Formula  Theory  Remark  ΔE_sub of As relative to the most stable As state there [eV]  ΔE(As_Rh–V_Rh) vs. the lowest-energy As configuration there [eV]  Excess energy of interstitial or interstitialcy As over the most favorable As state there [eV]
As diffusion along the Σ5 (310)[001] symmetric tilt grain boundary in fcc Rh  r²SCAN  this method missed its lab check  0.00  0.93  0.30